Calculated properties

rigid-ion Morse (force field) run on TiSiO4 [Cmmm, no. 65], (001) in-plane biaxial strain of +1%, no out-of-plane cell relaxation (remark: without LO-TO splitting) finished: highest zone-center phonon = 928 cm-1
PBE run on CsAgCl2 [P-3m1, no. 164] finished: computed smallest direct gap = 2.688 eV